Computed values

C1 Ge1 Pb2 (Cm)
functional: r²SCAN
DOS near EF (about ±0.4 eV): 0.320 states/eV per atom

Ni1 Pd1 Rh4 S8 (F-43m), P = 1.5 GPa
functional: GGA-PBEsol
DOS near EF (about ±0.4 eV): 0.606 states/eV per atom

Ti7NiSi8 (Pm)
functional: GGA-PBEsol
DOS near EF (about ±0.4 eV): 0.577 states/eV per atom

Hf5Zr2N7 (C2/m), at 6 GPa
functional: LDA
DOS near EF (about ±0.4 eV): 0.300 states/eV per atom

Ag1 In1 O1 (C2/c)
functional: GGA-PBEsol
DOS near EF (about ±0.4 eV): 0.256 states/eV per atom
Voigt–Reuss–Hill shear modulus: 8.59 GPa
Young's modulus (Voigt–Reuss–Hill average): 24.52 GPa
Poisson's ratio from the Hill-averaged bulk and shear moduli: 0.428
longitudinal acoustic velocity (polycrystalline average): 3.154 km s⁻¹
shear sound speed (polycrystalline): 1.121 km s⁻¹

ordered Zr0.5Ti0.5Ge (Pmma), +2% (001) biaxial strain, out-of-plane dimension fixed
functional: GGA-PBEsol
DOS near EF (about ±0.4 eV): 0.582 states/eV per atom
E_strained − E_unstrained: 13.26 meV/atom
half-trace of the in-plane stress tensor (compression negative): 6.007 GPa

Nb2TiVO8 (Pmmm), +1.5% biaxial strain in the (001) plane
functional: GGA-PBEsol
DOS near EF (about ±0.4 eV): 0.519 states/eV per atom
spin polarisation in the vicinity of the Fermi level: 47.63 %
max. atomic spin moment ms: 1.444 Bohr magnetons
E_strained − E_unstrained: 7.397 meV/atom
half-trace of the in-plane stress tensor (compression negative): 7.358 GPa

Al2 Co3 Ge1 O8 (Imm2), -1.5% uniaxial deformation along [100]
functional: GGA-PBEsol
remark: doubtful
DOS near EF (about ±0.4 eV): 0.423 states/eV per atom
spin polarisation in the vicinity of the Fermi level: -1.83 %

TaVS5 (Cmmm)
functional: LDA
DOS near EF (about ±0.4 eV): 0.604 states/eV per atom

ordered Ta0.5Nb0.5C (P3m1)
functional: GGA-PBEsol
DOS near EF (about ±0.4 eV): 0.326 states/eV per atom

CsCl-type HgMn, +1% uniaxial deformation along [001]
functional: LDA (VWN)
DOS near EF (about ±0.4 eV): 0.644 states/eV per atom
max. atomic spin moment ms: 3.625 Bohr magnetons
experiment: unstrained HgMn (Pm-3m): ordered moment 3.9 μB (for Mn, neutron diffraction)

O9 Tl1 W3 (P6mm), -1.2% isotropic strain within the (10-10) plane
functional: GGA-PBEsol
DOS near EF (about ±0.4 eV): 0.142 states/eV per atom

Re1 Si1 Ta1 (Ima2)
functional: r²SCAN
DOS near EF (about ±0.4 eV): 0.417 states/eV per atom

Fe1 Mn2 Ni9 (Cmmm), +2% isotropic strain within the (001) plane
functional: LDA
DOS near EF (about ±0.4 eV): 1.018 states/eV per atom
spin polarisation in the vicinity of the Fermi level: -0.24 %
max. atomic spin moment ms: 2.940 Bohr magnetons

As1 B3 Ga3 N5 (P3m1)
functional: rSCAN
remark: doubtful
DOS near EF (about ±0.4 eV): 0.103 states/eV per atom

Co2PtNi9 (P4/mmm)
functional: RPBE
DOS near EF (about ±0.4 eV): 1.339 states/eV per atom
spin polarisation in the vicinity of the Fermi level: -67.63 %
max. atomic spin moment ms: 1.823 Bohr magnetons